Calculated properties

At the PBEsol level, CuPt-ordered InP0.5As0.5 shows an a of 4.228 Å and a lattice parameter c of 20.73 Å.
At the SevenNet-0+D3(BJ) (machine-learned potential) level, the (010) facet of Au2O3 (Fdd2, No. 43) (12.8 Å film) shows a surface energy of 1.01 J/m².
According to PBEsol, Sc4CdPb (P-6m2) has an a of 5.007 Å, a lattice parameter c of 6.184 Å, a density of 6.177 g/cm³, an average distance from each atom to its closest neighbor of 2.951 Å and a shortest interatomic distance d_min of 2.891 Å.
At the PBE level, TaNbN2 (Pc) shows a density of 11.46 g/cm³, an average distance from each atom to its closest neighbor of 2.220 Å, an a of 4.120 Å, a lattice parameter b of 4.120 Å, a lattice parameter c of 5.552 Å and a β angle of the conventional unit cell of 111.8 deg.
At the PBE level, the neutral As vacancy (Vac_As) in Ca3VCAs2 (P-6m2, No. 187) (28-atom cell) shows a mean radial displacement of the defect's first coordination shell (positive outward) of 0.049 Å and a largest host-atom relaxation distance of 0.168 Å.
According to PBE, Ba2NbSnO6 (P4/mmm, No. 123) (remark: doubtful) has a D(E) averaged from about 0.4 eV below to about 0.4 eV above EF of 0.154 states/eV per atom.
At the PBE level, the (100) facet of Ni3Sn (Pmmn, No. 59) (10.5 Å film) (remark: doubtful) shows a D(E) averaged from about 0.2 eV below to about 0.2 eV above EF of 0.953 states/eV per atom.
According to PBEsol, the (110) surface of ZrTiSi2 (Pmn21) (9.7 Å film) has a work function φ of 4.18 eV.